Simulation summary

When Al4SbSiTe3 (P3m1) is calculated with r2SCAN+D4, the density is 3.97 g/cm³ and the energy above competing phases is 37 meV/atom.

When ZrTe2O8 (C2/c) is calculated with r2SCAN, the volume is 13.1 Å³ per atom.

We ran r2SCAN on In2MgPbNa4Se2S6 (P2/m) and found that its volume is 21.8 Å³ per atom.

When SnGe2 (01-13) (P-3m1) is calculated with r2SCAN, the work function is 4.58 eV.